Calculated properties

Calculations on the (111) face of L12 TiZn3 (8.9 Å thick layer) with DFT-PBE yield an E_vac − EF of 4.1 eV.
Calculations on the (110) face of Ba2InBi in Amm2, no. 38 (5.4 Å thick layer) with revPBE yield an E_vac − EF of 2.8 eV.